First-principles data

| formula | space group | functional | result |
|---|---|---|---|
| strontium disilicide | P6$_{3}$/mmc, #194 | r²SCAN | phonon-limited resistivity at 300 K along the best direction in r2SCAN 22.47 μΩ cm; ratio of the highest to the lowest resistivity by direction in r2SCAN 1.31; phonon-limited resistivity at 77 K by Ziman's formula in r2SCAN 3.21 μΩ cm; rise of the phonon-limited resistivity with temperature at 300 K in r2SCAN 0.390 % per K; Drude lifetime of the electrons at 300 K in r2SCAN 10.7 fs; plasma energy in r2SCAN 4.33 eV |
| Ti$_{4}$GeB$_{4}$N | R3m, #160 | r²SCAN | phonon-limited resistivity at 300 K along the best direction in r2SCAN 20.13 μΩ cm; ratio of the highest to the lowest resistivity by direction in r2SCAN 1.52; phonon-limited resistivity at 77 K by Ziman's formula in r2SCAN 1.87 μΩ cm; rise of the phonon-limited resistivity with temperature at 300 K 0.454 % per K; Drude lifetime of the electrons at 300 K in r2SCAN 13.8 fs; plasma energy in r2SCAN 3.94 eV |
| TmDy$_{6}$S$_{8}$ | Fm$\bar{3}$m, #225 | r²SCAN | phonon-limited resistivity at 300 K along the best direction in r2SCAN 29.16 μΩ cm |
| AlMg$_{2}$Li$_{4}$Si | P$\bar{4}$m2, #115 | r²SCAN | phonon-limited resistivity at 300 K along the best direction in r2SCAN 11.71 μΩ cm; ratio of the highest to the lowest resistivity by direction in r2SCAN 1.57; phonon-limited resistivity at 77 K by Ziman's formula in r2SCAN 1.53 μΩ cm; rise of the phonon-limited resistivity with temperature at 300 K in r2SCAN 0.394 % per K; Drude lifetime of the electrons at 300 K in r2SCAN 21.1 fs; plasma energy in r2SCAN 4.17 eV |
| Ti5HgB8 | Pmmm | r²SCAN | phonon-limited resistivity at 300 K along the best direction in r2SCAN 20.19 μΩ cm |
| Be$_{4}$Ni$_{3}$Co | Im$\bar{3}$m, #229 | r²SCAN | phonon-limited resistivity at 300 K along the best direction in r2SCAN 3.67 μΩ cm; ratio of the highest to the lowest resistivity by direction in r2SCAN 1.00; phonon-limited resistivity at 77 K by Ziman's formula in r2SCAN 0.24 μΩ cm; rise of the phonon-limited resistivity with temperature at 300 K in r2SCAN 0.456 % per K; Drude lifetime of the electrons at 300 K in r2SCAN 50.0 fs; plasma energy in r2SCAN 5.17 eV |
| NiCaBN | P4/nmm, #129 | r²SCAN | phonon-limited resistivity at 300 K along the best direction in r2SCAN 32.78 μΩ cm; ratio of the highest to the lowest resistivity by direction in r2SCAN 13.95; phonon-limited resistivity at 77 K by Ziman's formula in r2SCAN 3.37 μΩ cm; rise of the phonon-limited resistivity with temperature at 300 K in r2SCAN 0.467 % per K; Drude lifetime of the electrons at 300 K in r2SCAN 17.8 fs; plasma energy in r2SCAN 2.41 eV |
| Pt2HgSb | Pbcm | r²SCAN | phonon-limited resistivity at 300 K along the best direction in r2SCAN 14.96 μΩ cm |
| Sn$_{4}$CuNi$_{3}$Hf$_{4}$ | P$\bar{4}$3m, #215 | r²SCAN | phonon-limited resistivity at 300 K along the best direction in r2SCAN 22.85 μΩ cm; ratio of the highest to the lowest resistivity by direction in r2SCAN 1.00; phonon-limited resistivity at 77 K by Ziman's formula in r2SCAN 3.31 μΩ cm; rise of the phonon-limited resistivity with temperature at 300 K in r2SCAN 0.366 % per K; Drude lifetime of the electrons at 300 K in r2SCAN 26.1 fs; plasma energy in r2SCAN 2.87 eV |
| CuRhDy$_{2}$ | Fm$\bar{3}$m, #225 | r²SCAN | phonon-limited resistivity at 300 K along the best direction in r2SCAN 15.96 μΩ cm; ratio of the highest to the lowest resistivity by direction in r2SCAN 1.00; phonon-limited resistivity at 77 K by Ziman's formula in r2SCAN 3.34 μΩ cm; rise of the phonon-limited resistivity with temperature at 300 K in r2SCAN 0.344 % per K; Drude lifetime of the electrons at 300 K in r2SCAN 9.6 fs; plasma energy in r2SCAN 5.65 eV |
| DyScRhAg | F-43m | r²SCAN | phonon-limited resistivity at 300 K along the best direction in r2SCAN 16.08 μΩ cm; ratio of the highest to the lowest resistivity by direction in r2SCAN 1.00; phonon-limited resistivity at 77 K by Ziman's formula in r2SCAN 3.28 μΩ cm; rise of the phonon-limited resistivity with temperature at 300 K in r2SCAN 0.346 % per K; Drude lifetime of the electrons at 300 K in r2SCAN 10.4 fs; plasma energy in r2SCAN 5.40 eV |
| NbTi$_{2}$B$_{6}$ | P6/mmm, #191 | r²SCAN | phonon-limited resistivity at 300 K along the best direction in r2SCAN 5.55 μΩ cm; ratio of the highest to the lowest resistivity by direction in r2SCAN 1.01; phonon-limited resistivity at 77 K by Ziman's formula 0.21 μΩ cm; rise of the phonon-limited resistivity with temperature at 300 K in r2SCAN 0.521 % per K; Drude lifetime of the electrons at 300 K in r2SCAN 22.5 fs; plasma energy in r2SCAN 6.24 eV |
| CoTa$_{4}$Si | Cmmm, #65 | r²SCAN | phonon-limited resistivity at 300 K along the best direction in r2SCAN 115.79 μΩ cm; ratio of the highest to the lowest resistivity by direction in r2SCAN 1.96; phonon-limited resistivity at 77 K by Ziman's formula in r2SCAN 23.87 μΩ cm; rise of the phonon-limited resistivity with temperature at 300 K in r2SCAN 0.359 % per K; Drude lifetime of the electrons at 300 K in r2SCAN 7.9 fs; plasma energy in r2SCAN 2.11 eV |
| Hg$_{4}$PtPd$_{3}$ | I4/mmm, #139 | r²SCAN | phonon-limited resistivity at 300 K along the best direction in r2SCAN 3.23 μΩ cm; ratio of the highest to the lowest resistivity by direction in r2SCAN 2.14; phonon-limited resistivity at 77 K by Ziman's formula 1.08 μΩ cm; rise of the phonon-limited resistivity with temperature at 300 K in r2SCAN 0.342 % per K; Drude lifetime of the electrons at 300 K in r2SCAN 26.5 fs; plasma energy in r2SCAN 6.07 eV |
| HfTi5O6 | P-62m | r²SCAN | phonon-limited resistivity at 300 K along the best direction in r2SCAN 30.83 μΩ cm; ratio of the highest to the lowest resistivity by direction in r2SCAN 1.01; phonon-limited resistivity at 77 K by Ziman's formula in r2SCAN 2.40 μΩ cm; rise of the phonon-limited resistivity with temperature at 300 K in r2SCAN 0.445 % per K; Drude lifetime of the electrons at 300 K in r2SCAN 55.0 fs; plasma energy in r2SCAN 1.70 eV |
| Os$_{6}$WHf$_{2}$Sc$_{3}$ | P$\bar{3}$m1, #164 | r²SCAN | phonon-limited resistivity at 300 K along the best direction in r2SCAN 4.53 μΩ cm; ratio of the highest to the lowest resistivity by direction in r2SCAN 1.07; phonon-limited resistivity at 77 K by Ziman's formula in r2SCAN 0.72 μΩ cm; rise of the phonon-limited resistivity with temperature at 300 K in r2SCAN 0.363 % per K; Drude lifetime of the electrons at 300 K 56.3 fs; plasma energy in r2SCAN 4.33 eV |
| InRhZr | P$\bar{6}$2m, #189 | r²SCAN | phonon-limited resistivity at 300 K along the best direction in r2SCAN 83.81 μΩ cm; ratio of the highest to the lowest resistivity by direction in r2SCAN 2.72; phonon-limited resistivity at 77 K by Ziman's formula in r2SCAN 30.16 μΩ cm; rise of the phonon-limited resistivity with temperature at 300 K in r2SCAN 0.346 % per K; Drude lifetime of the electrons at 300 K in r2SCAN 5.2 fs; plasma energy in r2SCAN 2.56 eV |
| Sc$_{6}$NiN$_{4}$ | I4/mmm, #139 | r²SCAN | phonon-limited resistivity at 300 K along the best direction in r2SCAN 14.60 μΩ cm; ratio of the highest to the lowest resistivity by direction in r2SCAN 10.13; phonon-limited resistivity at 77 K by Ziman's formula in r2SCAN 2.36 μΩ cm; rise of the phonon-limited resistivity with temperature at 300 K in r2SCAN 0.423 % per K; Drude lifetime of the electrons at 300 K 19.7 fs; plasma energy in r2SCAN 3.45 eV |
| IrRhLa$_{2}$B$_{2}$ | P2$_{1}$, #4 | r²SCAN | phonon-limited resistivity at 300 K along the best direction in r2SCAN 75.59 μΩ cm; ratio of the highest to the lowest resistivity by direction in r2SCAN 2.46; phonon-limited resistivity at 77 K by Ziman's formula in r2SCAN 16.23 μΩ cm; rise of the phonon-limited resistivity with temperature at 300 K 0.387 % per K; Drude lifetime of the electrons at 300 K in r2SCAN 17.0 fs; plasma energy in r2SCAN 1.73 eV |
| AuIrDy$_{2}$ | Fm$\bar{3}$m, #225 | r²SCAN | phonon-limited resistivity at 300 K along the best direction in r2SCAN 13.89 μΩ cm; ratio of the highest to the lowest resistivity by direction in r2SCAN 1.00; phonon-limited resistivity at 77 K by Ziman's formula in r2SCAN 3.13 μΩ cm; rise of the phonon-limited resistivity with temperature at 300 K in r2SCAN 0.340 % per K; Drude lifetime of the electrons at 300 K in r2SCAN 10.4 fs; plasma energy in r2SCAN 5.83 eV |
| Hg$_{2}$Pt | P4/mmm, #123 | r²SCAN | phonon-limited resistivity at 300 K along the best direction in r2SCAN 8.46 μΩ cm; ratio of the highest to the lowest resistivity by direction in r2SCAN 1.74; phonon-limited resistivity at 77 K by Ziman's formula in r2SCAN 2.28 μΩ cm; rise of the phonon-limited resistivity with temperature at 300 K in r2SCAN 0.339 % per K; Drude lifetime of the electrons at 300 K in r2SCAN 11.9 fs; plasma energy in r2SCAN 6.47 eV |
| NiZr$_{2}$As$_{2}$ | P6$_{3}$/mmc, #194 | r²SCAN | phonon-limited resistivity at 300 K along the best direction in r2SCAN 40.24 μΩ cm; ratio of the highest to the lowest resistivity by direction in r2SCAN 1.08; phonon-limited resistivity at 77 K by Ziman's formula in r2SCAN 7.01 μΩ cm; rise of the phonon-limited resistivity with temperature at 300 K in r2SCAN 0.358 % per K; Drude lifetime of the electrons at 300 K 22.2 fs; plasma energy in r2SCAN 2.31 eV |
| Zr$_{2}$ScB$_{4}$C | P6$_{3}$/mmc, #194 | r²SCAN | phonon-limited resistivity at 300 K along the best direction in r2SCAN 11.64 μΩ cm |
| Tc$_{2}$MoTi | Fm$\bar{3}$m, #225 | r²SCAN | phonon-limited resistivity at 300 K along the best direction in r2SCAN 10.80 μΩ cm; ratio of the highest to the lowest resistivity by direction in r2SCAN 1.00; phonon-limited resistivity at 77 K by Ziman's formula 1.06 μΩ cm; rise of the phonon-limited resistivity with temperature at 300 K in r2SCAN 0.389 % per K; Drude lifetime of the electrons at 300 K in r2SCAN 24.8 fs; plasma energy in r2SCAN 4.28 eV |
| GaPd$_{2}$Li | P4/mmm, #123 | r²SCAN | phonon-limited resistivity at 300 K along the best direction in r2SCAN 5.37 μΩ cm |
| SnLu$_{3}$Se$_{2}$ | Immm, #71 | r²SCAN | phonon-limited resistivity at 300 K along the best direction in r2SCAN 22.44 μΩ cm; ratio of the highest to the lowest resistivity by direction in r2SCAN 1.16; phonon-limited resistivity at 77 K by Ziman's formula in r2SCAN 4.70 μΩ cm; rise of the phonon-limited resistivity with temperature at 300 K in r2SCAN 0.349 % per K; Drude lifetime of the electrons at 300 K in r2SCAN 12.1 fs; plasma energy in r2SCAN 4.07 eV |
| TaW2C2N | Amm2 | r²SCAN | phonon-limited resistivity at 300 K along the best direction in r2SCAN 18.42 μΩ cm; ratio of the highest to the lowest resistivity by direction in r2SCAN 1.38; phonon-limited resistivity at 77 K by Ziman's formula in r2SCAN 1.58 μΩ cm; rise of the phonon-limited resistivity with temperature at 300 K in r2SCAN 0.493 % per K; Drude lifetime of the electrons at 300 K in r2SCAN 45.2 fs; plasma energy in r2SCAN 2.31 eV |
| Ca2Pd6B | Fm-3m | r²SCAN | phonon-limited resistivity at 300 K along the best direction in r2SCAN 7.92 μΩ cm; ratio of the highest to the lowest resistivity by direction in r2SCAN 1.00; phonon-limited resistivity at 77 K by Ziman's formula in r2SCAN 1.20 μΩ cm; rise of the phonon-limited resistivity with temperature at 300 K in r2SCAN 0.389 % per K; Drude lifetime of the electrons at 300 K in r2SCAN 37.6 fs; plasma energy in r2SCAN 4.05 eV |
| FeRu3Si4 | R-3m | r²SCAN | phonon-limited resistivity at 300 K along the best direction in r2SCAN 4.89 μΩ cm; ratio of the highest to the lowest resistivity by direction in r2SCAN 1.27; phonon-limited resistivity at 77 K by Ziman's formula in r2SCAN 0.71 μΩ cm; rise of the phonon-limited resistivity with temperature at 300 K in r2SCAN 0.387 % per K; Drude lifetime of the electrons at 300 K in r2SCAN 40.4 fs; plasma energy in r2SCAN 4.80 eV |
| Mg6Pd3Sn | P4/mmm | r²SCAN | phonon-limited resistivity at 300 K along the best direction in r2SCAN 8.68 μΩ cm; ratio of the highest to the lowest resistivity by direction in r2SCAN 1.46; phonon-limited resistivity at 77 K by Ziman's formula in r2SCAN 2.01 μΩ cm; rise of the phonon-limited resistivity with temperature at 300 K in r2SCAN 0.348 % per K; Drude lifetime of the electrons at 300 K in r2SCAN 11.2 fs; plasma energy in r2SCAN 6.72 eV |
| BeNi$_{3}$Si$_{4}$ | R$\bar{3}$m, #166 | r²SCAN | phonon-limited resistivity at 300 K along the best direction in r2SCAN 7.50 μΩ cm; ratio of the highest to the lowest resistivity by direction in r2SCAN 1.44; phonon-limited resistivity at 77 K by Ziman's formula in r2SCAN 0.66 μΩ cm; rise of the phonon-limited resistivity with temperature at 300 K 0.425 % per K; Drude lifetime of the electrons at 300 K in r2SCAN 25.2 fs; plasma energy in r2SCAN 4.83 eV |
| Ir$_{2}$Sc$_{6}$O | P2$_{1}$/c, #14 | r²SCAN | phonon-limited resistivity at 300 K along the best direction in r2SCAN 191.01 μΩ cm |